Computed values

Calculations on CHCHCH adsorbed on (111)-oriented NiSi with Ni/Si termination after predeposition of 13.0 Si atoms/nm² (1.16 nm² of surface per periodic cell) with rev-vdW-DF2 yield a d_min(C–Si), adsorbate C to surface Si of 1.86 Å, a C–H bond length in the adsorbate of 1.10 Å and a longest carbon-carbon bond length in the adsorbate of 1.48 Å.